Relaxed structures from a DFT study of a Ga vacancy near the interface of Al2SiO5 on GaN(0001)

They can include metastable forms and reference structures, such as a clean host or a free molecule. Learned potentials proposed many of the starting structures, and made any amorphous part.

A periodic cell (Al60Ga149H8N150O152Si30, charge +2, net moment 1 μB), relaxed in HSE06:
549
Lattice="11.037 11.47 0 -11.92 11.47 0 0.5053 -0.5656 23.5528" pbc="T T T"
N -8.339 12.391 0.029
N 3.142 12.395 0.041
N -0.736 16.207 -0.002
N 0.463 1.667 0.084
N 2.683 3.961 0.075
N -3.411 5.544 0.086
N -1.199 7.838 0.06
N -4.245 8.598 0.058
N 7.232 8.603 0.059
N -10.498 10.137 0.06
N 0.989 10.126 0.055
N -2.099 10.865 0.082
N 9.37 10.87 0.095
N 0.025 13.13 0.074
N 2.257 15.432 0.107
N -3.843 17.017 0.073
N -1.643 19.313 0.083
Ga 3.626 7.521 0.533
Ga -3.461 12.194 0.485
Ga 8.005 12.174 0.541
Ga -6.538 12.952 0.487
Ga 4.937 12.97 0.496
Ga -4.346 15.196 0.536
Ga 3.186 19.008 0.546
Ga 1.398 5.291 0.604
Ga -1.61 6.003 0.61
Ga -4.791 6.822 0.633
Ga -5.634 9.83 0.567
Ga 5.842 9.826 0.575
Ga -8.671 10.557 0.606
Ga 2.809 10.555 0.603
Ga 7.12 15.212 0.593
Ga -7.419 15.97 0.561
Ga 4.07 15.983 0.58
Ga -2.053 17.475 0.634
Ga -5.224 18.286 0.623
Ga -0.778 3.01 0.686
Ga 0.58 8.321 0.657
Ga -2.543 9.075 0.726
Ga -11.819 11.38 0.737
Ga -0.336 11.375 0.724
Ga -9.673 13.661 0.692
Ga 1.796 13.662 0.703
Ga -1.238 14.466 0.656
Ga 0.982 16.771 0.652
Ga 0.139 19.801 0.676
Ga -2.987 20.547 0.737
N -3.885 3.742 2.547
N 3.616 7.56 2.523
N -5.633 9.872 2.532
N 5.845 9.889 2.534
N -3.451 12.155 2.474
N 8.024 12.157 2.51
N -6.528 12.9 2.465
N 4.955 12.923 2.482
N -4.325 15.208 2.506
N -7.418 15.945 2.52
N 3.167 19.028 2.543
N -0.787 2.985 2.621
N 1.421 5.296 2.562
N -1.65 6.037 2.573
N -4.757 6.805 2.59
N 0.569 8.325 2.594
N -2.526 9.093 2.644
N -8.73 10.611 2.565
N 2.759 10.619 2.565
N -0.344 11.373 2.643
N -9.632 13.653 2.611
N 1.849 13.661 2.628
N -1.237 14.447 2.603
N 4.069 15.965 2.556
N 0.977 16.764 2.601
N -2.108 17.508 2.589
N -5.2 18.28 2.576
N 0.109 19.8 2.607
N -11.834 11.377 2.653
N -2.979 20.571 2.653
Ga 4.937 6.26 3.12
Ga -6.093 14.682 3.144
Ga -2.567 2.47 3.195
Ga 2.743 3.99 3.18
Ga -0.329 4.774 3.228
Ga -3.429 5.532 3.194
Ga -6.536 6.288 3.173
Ga 1.892 7.053 3.229
Ga -1.195 7.813 3.237
Ga -4.32 8.59 3.206
Ga 7.149 8.596 3.198
Ga -7.402 9.336 3.179
Ga 4.081 9.338 3.169
Ga -10.482 10.112 3.248
Ga 1.005 10.109 3.238
Ga -2.131 10.894 3.222
Ga 9.344 10.897 3.247
Ga -5.208 11.65 3.163
Ga 6.267 11.665 3.183
Ga -8.278 12.39 3.197
Ga 3.204 12.397 3.202
Ga -3.019 13.933 3.172
Ga 5.386 14.702 3.182
Ga 2.306 15.469 3.199
Ga -0.789 16.235 3.224
Ga -3.89 16.989 3.183
Ga 1.436 18.533 3.244
Ga -1.656 19.284 3.246
Ga 0.531 1.698 3.264
Ga 0.082 13.168 3.251
N 2.725 3.974 5.123
N 4.936 6.237 5.057
N -6.533 6.291 5.135
N -7.409 9.344 5.145
N 4.089 9.352 5.141
N -5.2 11.638 5.124
N 6.28 11.671 5.146
N -3.008 13.932 5.132
N -6.087 14.67 5.088
N 5.39 14.708 5.143
N 0.531 1.69 5.207
N -2.552 2.471 5.155
N -0.317 4.769 5.175
N -3.418 5.531 5.153
N 1.918 7.06 5.193
N -1.175 7.828 5.191
N -4.307 8.588 5.161
N 7.142 8.604 5.156
N -10.504 10.114 5.197
N 1.002 10.115 5.193
N -2.109 10.886 5.171
N 9.349 10.893 5.195
N -8.296 12.39 5.155
N 3.198 12.403 5.169
N 0.092 13.165 5.199
N 2.291 15.465 5.162
N -0.805 16.236 5.176
N -3.912 17.002 5.159
N 1.414 18.533 5.191
N -1.673 19.296 5.196
Ga 6.637 6.808 5.693
Ga 3.721 7.538 5.732
Ga 0.087 -0.091 5.838
Ga 2.311 2.206 5.815
Ga -0.781 2.986 5.794
Ga -3.878 3.748 5.775
Ga 4.5 4.468 5.783
Ga 1.462 5.266 5.797
Ga -1.644 6.04 5.784
Ga -4.769 6.799 5.766
Ga -7.842 7.564 5.793
Ga 0.602 8.327 5.834
Ga -2.535 9.091 5.79
Ga 8.908 9.101 5.798
Ga -5.646 9.856 5.781
Ga 5.835 9.893 5.788
Ga -8.73 10.61 5.816
Ga 2.768 10.615 5.811
Ga -0.342 11.374 5.819
Ga -3.444 12.151 5.782
Ga 8.038 12.173 5.819
Ga -6.533 12.911 5.773
Ga 4.955 12.935 5.798
Ga 1.864 13.682 5.802
Ga -1.247 14.444 5.779
Ga -4.353 15.195 5.752
Ga 4.059 15.988 5.775
Ga 0.968 16.743 5.794
Ga -2.144 17.508 5.785
Ga 0.095 19.808 5.835
N 4.469 4.367 7.646
N -3.877 3.753 7.734
N -1.617 6.044 7.73
N -4.772 6.792 7.719
N 6.416 6.927 7.669
N 4.002 7.525 7.706
N -7.854 7.553 7.74
N -2.499 9.072 7.75
N -5.645 9.838 7.737
N -3.426 12.144 7.737
N -6.538 12.87 7.722
N -1.246 14.444 7.733
N -4.363 15.201 7.717
N 4.039 15.99 7.731
N 0.938 16.747 7.746
N -2.223 17.519 7.74
N 2.274 2.168 7.786
N -0.77 3.001 7.751
N 1.491 5.289 7.756
N 0.713 8.309 7.803
N 8.893 9.101 7.763
N 5.845 9.947 7.756
N -8.753 10.588 7.783
N 2.778 10.604 7.791
N -0.334 11.359 7.788
N 11.098 11.367 7.806
N 8.049 12.185 7.786
N 4.948 12.951 7.759
N 1.853 13.676 7.773
N 0.077 19.817 7.794
Ga -3.408 5.554 8.305
N 5.133 6.875 8.326
Ga -4.3 8.569 8.346
Ga -5.208 11.634 8.331
Ga -3.01 13.94 8.344
Ga -6.166 14.701 8.315
Ga -0.839 16.238 8.342
Ga -4.043 17.013 8.288
Ga 0.51 1.691 8.392
Ga -2.53 2.51 8.381
Ga 2.808 3.982 8.355
Ga -0.28 4.781 8.357
Ga -6.54 6.289 8.397
Ga 2.093 7.006 8.407
Ga -1.12 7.815 8.355
Ga 7.123 8.652 8.374
Ga -7.415 9.316 8.413
Ga 4.134 9.373 8.433
Ga -2.118 10.86 8.401
Ga 9.336 10.88 8.441
Ga 6.28 11.708 8.406
Ga -8.293 12.371 8.386
Ga 3.195 12.411 8.395
Ga 0.071 13.166 8.374
Ga 5.375 14.748 8.363
Ga 2.28 15.485 8.379
Ga 1.421 18.529 8.378
Ga -1.698 19.291 8.371
Ga -10.514 10.132 8.469
Ga 1.013 10.125 8.457
N -3.384 5.576 10.235
N -3.952 16.998 10.229
N -2.518 2.532 10.35
N 2.753 3.993 10.35
N -0.266 4.789 10.319
N -1.096 7.818 10.297
N -4.319 8.568 10.285
N 7.106 8.569 10.311
N -5.221 11.674 10.264
N 0.046 13.165 10.341
N -2.991 13.948 10.316
N -6.146 14.7 10.293
N 5.372 14.756 10.315
N 2.27 15.487 10.349
N -0.807 16.231 10.302
N 1.418 18.534 10.31
N -1.684 19.274 10.321
N 0.485 1.701 10.364
N -6.546 6.269 10.36
N 2.047 7.052 10.372
N -7.423 9.29 10.367
N 4.097 9.301 10.387
N -2.165 10.854 10.379
N 9.285 10.874 10.436
N 6.262 11.687 10.386
N -8.308 12.356 10.371
N 3.185 12.409 10.364
N -10.546 10.171 10.49
N 0.98 10.163 10.473
Ga -3.879 3.833 10.844
Ga -1.624 6.061 10.845
Ga -4.371 15.194 10.786
Ga -2.16 17.49 10.832
Ga 2.278 2.189 10.86
Ga -4.762 6.79 10.887
Ga 6.732 6.799 10.916
Ga 0.654 8.309 10.942
Ga -5.641 9.859 10.88
Ga -3.491 12.162 10.923
Ga -6.549 12.891 10.915
Ga 4.933 12.977 10.939
Ga 1.82 13.691 10.879
Ga 0.955 16.781 10.93
Ga 0.092 19.79 10.924
Ga -0.756 3.046 10.983
Ga 1.485 5.294 10.962
O 4.956 6.214 10.991
Ga -2.544 9.013 10.968
Ga 8.885 9.037 11.027
Ga 5.84 9.891 10.982
Ga -0.44 11.407 11.026
Ga 8.016 12.242 10.987
Ga -1.242 14.467 10.957
Ga 4.032 15.992 11.034
Ga 4.477 4.407 11.068
Ga -8.696 10.565 11.1
Ga 2.792 10.622 11.063
Ga 11.024 11.432 11.072
Ga 3.169 18.994 11.098
Ga 3.698 7.603 11.221
H -2.429 8.645 12.448
H 8.895 8.719 12.536
O -5.549 10.269 12.611
O 2.214 2.099 12.726
O -3.93 3.906 12.693
O -1.634 5.728 12.698
O -4.615 6.452 12.676
O 1.739 13.561 12.74
O -4.478 15.191 12.664
O -2.281 17.043 12.678
O 0.354 19.626 12.735
O 1.143 8.131 12.762
O 5.87 9.707 12.804
O 3.268 10.431 12.801
O -3.632 12.499 12.8
O 7.834 12.666 12.844
O -6.535 13.217 12.802
O 4.972 13.293 12.804
O 0.691 16.934 12.831
O -4.926 18.051 12.78
O -0.454 0.502 12.939
O -0.317 3.253 12.884
O 4.104 4.112 12.933
O 1.332 5.526 12.881
O -8.308 10.357 12.883
O -0.891 11.87 12.86
O -0.872 14.636 12.873
O 3.679 15.631 12.889
O 3.055 18.554 12.871
O 3.9 7.322 13.195
Al -4.891 13.601 13.422
Al 6.598 13.843 13.393
Al -0.832 16.325 13.43
Al -3.916 16.701 13.378
Al 0.626 1.85 13.531
Al -0.245 4.933 13.468
Al -3.246 5.475 13.5
Al 0.12 13.253 13.513
Al -8.112 13.638 13.611
Al 3.362 13.667 13.61
Al -2.453 11.608 13.825
Al 1.678 18.1 13.791
Al 2.266 6.75 13.87
Al 5.704 7.16 13.875
O -3.358 10.035 13.966
O 8.173 10.371 14.03
Al 9.038 11.955 13.974
Si 0.555 8.815 14.135
Si -5.048 10.03 14.081
Si 6.555 9.986 14.202
O 1.135 10.311 14.191
Si -0.021 20.212 14.179
Al -5.143 7.016 14.291
Si 2.745 10.745 14.282
O -0.988 8.689 14.372
O -10.297 10.139 14.446
Si -8.738 10.727 14.37
Si 3.793 16.214 14.42
Si 4.259 4.686 14.458
O -1.576 20.082 14.511
O -3.371 7.005 14.641
O -8.599 12.301 14.614
O 2.965 12.296 14.605
O 5.522 5.623 14.698
O 6.846 8.398 14.716
O -5.537 8.621 14.668
Al -2.645 8.593 14.827
O 5.084 17.037 14.814
O -2.672 4.484 14.851
Al 8.725 8.937 14.938
O -3.502 16.474 15.019
O 2.983 5.507 15.114
O 1.232 7.628 15.109
O -5.439 11.185 15.115
O -4.737 13.919 15.07
O 6.589 13.882 15.071
O -7.824 14.662 15.143
O 3.589 14.704 15.106
O 2.482 16.978 15.081
O 0.676 18.984 15.06
O 0.748 1.758 15.208
O -0.238 5.336 15.238
O 0.282 13.236 15.194
O -0.87 16.789 15.171
O 5.931 10.923 15.306
O -2.23 12.154 15.404
O 3.275 9.979 15.606
O 9.171 12.432 15.597
O -7.976 10.253 15.804
Si -1.662 4.817 15.99
Si -2.276 16.374 15.998
Al 0.14 6.814 16.445
O -2.796 9.245 16.385
Al -0.381 18.27 16.438
O 8.753 9.466 16.519
Al 0.616 12.241 16.511
Al 1.107 0.878 16.59
Al -6.295 11.088 16.609
Si -5.201 13.899 16.569
Si 6.153 13.984 16.56
O 0.721 10.529 16.732
Al 3.085 13.91 16.75
O -1.897 14.949 16.678
O -1.292 3.456 16.83
O -6.579 12.99 16.792
O 4.795 13.089 16.824
Al -8.256 13.894 16.796
O -1.762 6.159 16.925
O -10.677 10.632 16.89
O 1.356 14.972 16.915
O 1.848 3.532 16.963
Al 2.832 5.077 17.003
Al 5.66 11.398 16.95
Al -2.467 12.602 16.991
Al 2.333 16.544 16.96
O -2.216 17.703 16.968
Al 2.789 10.597 17.179
O 2.245 12.393 17.231
Al 9.019 13.017 17.194
O -5.278 15.34 17.232
O -9.183 12.475 17.313
O 6.234 15.386 17.274
O 1.507 6.209 17.41
Al -8.798 10.652 17.376
O 0.999 17.666 17.392
O -0.718 19.684 17.399
O -0.257 8.161 17.471
O 7.099 12.877 17.471
O -4.128 13.034 17.519
Al -0.284 14.709 17.466
Al 0.304 3.284 17.673
O 3.925 6.598 17.677
O -4.783 6.755 17.721
O -4.914 10.111 17.728
O 3.575 15.389 17.721
O 3.427 18.091 17.686
O 4.062 3.903 17.756
O 6.766 6.821 17.805
Si -3.316 9.648 17.804
O -0.681 12.852 17.766
O -0.091 1.45 17.909
Si 0.467 9.474 17.934
Si 8.287 9.77 17.99
O 6.675 10.144 17.951
Si -0.012 20.948 17.984
O 2.105 9.114 18.14
O 4.346 10.803 18.053
Al -3.054 6.695 18.199
O -9.429 9.086 18.205
O -7.227 10.806 18.163
O -2.522 11.134 18.22
Al -3.438 18.215 18.308
Al 2.451 7.373 18.439
O 8.945 11.295 18.387
Al 1.947 18.806 18.443
Si -6.172 6.904 18.51
Si 5.342 6.879 18.532
Al -6.312 15.541 18.611
Al 5.11 15.576 18.607
O -3.027 8.398 18.784
O 8.583 8.448 18.861
O -2.323 2.515 19.03
O -0.622 15.526 18.961
O -0.128 4.097 19.145
O -2.643 5.259 19.209
O -6.5 8.316 19.242
Al 5.396 9.99 19.227
Al -6.011 10.057 19.192
O -0.118 10.292 19.163
Al -1.134 11.65 19.228
O -0.649 21.724 19.209
O 4.916 8.276 19.252
Al 10.395 11.714 19.287
O -3.054 16.752 19.265
Al -4.368 13.179 19.396
Al 7.094 13.207 19.416
Si -1.714 4.021 19.54
O -2.749 13.985 19.451
O 5.397 5.572 19.552
O -5.711 14.26 19.64
O 5.759 14.308 19.644
Si -2.104 15.521 19.593
O 4.913 17.073 19.552
O 2.077 6.967 20.031
O -4.808 11.526 19.953
O 1.616 18.428 20.045
O 6.59 11.627 20.076
O -0.791 0.954 20.941
O -1.206 12.372 20.884
O -6.141 10.028 21.063
O 5.333 9.981 21.066
O -1.384 3.712 21.167
O -1.707 15.263 21.221
O 1.429 2.563 21.297
O 2.311 4.727 21.286
O -2.106 7.296 21.306
O 6.348 7.483 21.347
O -3.449 9.832 21.341
O 8.005 9.828 21.331
O -10.201 11.095 21.326
O 1.324 11.092 21.341
O -4.244 13.434 21.339
O 7.34 13.598 21.265
O 0.998 14.041 21.345
O 1.884 16.203 21.338
O -2.535 18.751 21.328
O 0.26 6.015 21.446
O -5.152 7.516 21.364
O -8.572 9.044 21.382
O 2.916 9.011 21.388
O -7.306 14.11 21.407
O 4.193 14.141 21.424
Al 0.448 4.223 21.513
O -4.783 4.531 21.499
Al -5.839 5.9 21.521
Al 5.67 5.858 21.52
Si 2.413 6.355 21.478
O 4.051 6.66 21.501
O 0.222 8.644 21.457
Si -4.727 10.784 21.472
Si 6.726 10.772 21.495
Al -2.461 13.616 21.506
Si -5.67 14.395 21.516
Si 5.826 14.457 21.503
O -5.216 15.938 21.495
O -0.131 17.502 21.5
Si 1.949 17.836 21.503
O 3.585 18.169 21.515
O -0.227 20.118 21.471
Al 4.592 8.413 21.574
Al -6.888 8.454 21.556
Al 0.048 15.701 21.645
Al -2 2.123 21.699
Al -3.563 8.124 21.715
Al 7.924 8.119 21.72
Al 0.848 1.005 21.793
Al 3.05 3.216 21.784
Si -9.977 9.591 21.84
Si 1.512 9.579 21.835
Al 0.406 12.459 21.767
Al 2.623 14.689 21.814
Si -0.617 7.308 21.853
Si -1.048 18.78 21.883
H -2.966 4.986 22.62
H -1.583 10.217 22.618
H 9.88 10.229 22.631
H -7.889 11.817 22.564
H 3.584 11.828 22.576
H -3.37 16.473 22.607
N -4.742 11.119 23.244
N 6.729 11.125 23.255
N 2.304 6.516 23.355
N -2.446 13.404 23.413
N -5.603 14.149 23.407
N 5.897 14.158 23.398
N 1.865 17.996 23.39
N -2.018 1.922 23.527
N 0.186 4.157 23.478
N -6.014 5.718 23.541
N 5.473 5.708 23.53
N -6.858 8.745 23.511
N 4.624 8.733 23.511
